With r2SCAN+D3(BJ)-ATM+SOC, we obtain for Bi at the Se position in Hg2SSe (I-42d, #122) (sublattice concentration 1/10) a substitution energy of 1.73 eV.
Calculations on a neutral S-on-Sb antisite (site 3 of 3) in a sheet of Sb6STe8 (supercell of 30 atoms) with DFT-r2SCAN (remark: doubtful) yield a work function of 5.29 eV.
Calculations on Ba2SbH (P4/nmm, #129) with DFT-PBEsol yield a hole mass (harmonic mean over directions) of 0.269 m_e.
Calculations on Ta9As2Te16 (P1, #1) (closely spaced dopants) with HSE06+D3(BJ) (remark: doubtful: it includes the strain energy of another functional's geometry) yield an interaction energy of the pair (negative for attraction) of -0.145 eV.
Calculations on Bi substituting for As (site 2 of 2) in CaAs2 (P21/m) (1 in 16) with rVV10 yield a calculated gap between filled and empty levels of 0.000 eV.
Calculations on the (110) Ir3Ru surface (P4/mmm, #123) (film thickness 3.8 Å) with DFT (LDA) (remark: doubtful: it includes the strain energy of another functional's geometry) yield a surface energy of 3.96 J/m2.
With r2SCAN+SOC, we obtain for the (11-20) HfScN surface (P3m1, #156) (film thickness 6.4 Å) a work function of 3.25 eV.
With DFT-r2SCAN, we obtain for a 2D sheet of HfSeTe (Cm, #8) (1 monolayer) an ionization energy of 4.95 eV.
With DFT-r2SCAN, we obtain for the (010) Li3Cs2I5 surface (C2/m, #12) (film thickness 4.7 Å) a calculated band gap of 4.87 eV.
Calculations on the (001) Bi2Ir surface (C2/m, #12) (film thickness 17.5 Å) with DFT-HSE06 yield a density of states within about 0.2 eV of the Fermi level of 0.433 states/eV per atom.
Calculations on the (11-20) Ti4C2PSe surface (P-6m2, #187) (film thickness 4.8 Å) with DFT-HSE06 yield a calculated band gap of 0.00 eV.
With HISS, we obtain for the (001) MnTiO4 surface (P2/c, #13) (film thickness 9.7 Å) (remark: not the ground state) a net magnetic moment of 0.50 μB/atom.
Calculations on Sr2KCsSTe2 (Cm, #8) with DFT-r2SCAN yield a formation energy of -1.64 eV/atom.
With vdW-DF2, we obtain for the (110) CuTiHf surface (I4mm, #107) (film thickness 10.7 Å) (remark: doubtful: it includes the strain energy of another functional's geometry) a surface energy of 1.69 J/m2.
With PET-OMat-S (machine-learned potential), we obtain for a neutral W-on-Co antisite in Co3Ru3W2 (P-6m2, #187) (24-site supercell, all Δμ = 0 relative to the elemental phases) a formation energy of 0.69 eV.
With HLE17, we obtain for a 2D sheet of CoC4N2H4Cl2 a largest spin moment on one atom of 0.921 μB.
With rev-vdW-DF2, we obtain for PbAt2 (R-3m, #166) a mean electron effective mass of 0.20 m_e.
Calculations on a neutral I-on-Te antisite in K2TeBr4I2 (I4/m, #87) (supercell of 36 atoms) with DFT-r2SCAN yield a net spin moment of the cell of 1.001 μB and a largest spin moment on one atom of 0.228 μB.
Calculations on Ge at the C position in Rh6Mg2C (Fm-3m, #225) (sublattice concentration 1/4) with DFT-HSE06 yield a substitution energy of 1.65 eV.
With DFT-HSE06, we obtain for the (100) surface of Ag8Ge (I4/mmm) (8.6 Å film) a density of states within about 0.2 eV of the Fermi level of 0.258 states/eV per atom.
With r2SCAN+rVV10, we obtain for the (11-20) SnPbSSe surface (R3m, #160) (film thickness 4.2 Å) (remark: doubtful: the cells may differ in a second way, such as a distortion that only some of them made, so their differences needn't come from the stated change) an ionization energy of 4.79 eV.
Calculations on the (001) Co2Cr surface (Cmcm, #63) (film thickness 5.9 Å) with PBEsol+DMFT yield a largest lasting moment of a d shell in the paramagnet of 1.040 μB, a largest instantaneous moment of a d shell of 2.433 μB and a mass enhancement of the quasiparticles of 1.827.
Calculations on Ag2PdCr (P4/mmm, #123) with DFT-r2SCAN yield an elastic constant C13 of 98.54 GPa, an elastic constant C33 of 156.4 GPa, an elastic constant C44 of 62.62 GPa, a largest spin moment on one atom of 3.970 μB, a Poisson's ratio (Hill average) of 0.336 and a longitudinal speed of sound in a polycrystal of 4.287 km/s.
With DFT-r2SCAN, we obtain for Li at the Na position (site 2 of 2) in SnCdNa2S4 (I-4, #82) (sublattice concentration 1/8) a lattice constant a of 6.289 Å, a lattice constant c of 10.73 Å, a mean distance from the doped site to its 4 nearest neighbours of 2.660 Å and a change in volume per atom of -0.750 %.
With DFT-PBEsol, we obtain for Cu4Pt5Co (P4/mmm, #123) a volume of 13.2 Å³/atom.
Calculations on InSnS2Br (P2_1/m, #11) with SCAN yield a calculated smallest direct gap of 1.570 eV.
With DFT-PBEsol, we obtain for a neutral Ti vacancy in TiRhCu4 (F-43m) (24-atom cell) a density of states within about 0.4 eV of the Fermi level of 0.636 states/eV per atom.
With optB88-vdW, we obtain for P at the N position in MoHfN (P3m1, #156) (sublattice concentration 1/9) a density of states within about 0.4 eV of the Fermi level of 0.437 states/eV per atom.
Calculations on the (110) RbClF surface (I4/mmm, #139) (film thickness 8.4 Å) with DFT-r2SCAN yield an electron affinity of 2.98 eV.
Calculations on Sn6GeSi5 (Pm, #6) with SCAN+rVV10 yield a density of states within about 0.4 eV of the Fermi level of 0.064 states/eV per atom.
With PET-OMAD-S (machine-learned potential), we obtain for AuLiC2 (P-6m2, #187) an elastic constant C44 of 1.85 GPa and a Poisson's ratio (Hill average) of 0.303.
With DFT-r2SCAN, we obtain for LiCa5Zn5Sn (Imm2) a calculated band gap of 0.00 eV.